Calculated properties

Compound	Space group	Theory	Result
RhMg3Ba	#221	r2SCAN	EFG Vzz (Ba) 0.00 ×10²¹ V/m²; EFG Vzz (Mg) -3.28 ×10²¹ V/m²; η of the EFG at Mg 0.00; modulus of the magnesium nuclear quadrupole coupling e²Qq/h 15.8 MHz; highest Mg NQR frequency 4.74 MHz; EFG Vzz (Rh) 0.00 ×10²¹ V/m²
Cs5IF4	#12	r2SCAN+rVV10	energy above the convex hull 60 meV per atom; atomisation energy per atom 3.52 eV per atom; D_calc 4.49 g/cm³; ΔEf with SOC -2.633 eV per atom
CoCr3B3	#63	r2SCAN	smallest boron–boron separation d_min 1.77 Å; minimum cobalt–boron bond distance d_min 1.98 Å; minimum chromium–boron bond distance d_min 2.15 Å
Ta2EuRa3O9	#164	r2SCAN	magnetization M 0.47 Bohr magnetons per atom